Q: What does r2SCAN+rVV10 give for tetragonal H4Si9O16 [I-4, tetragonal]?
A: The atomic volume is 15.2 Å³ per atom.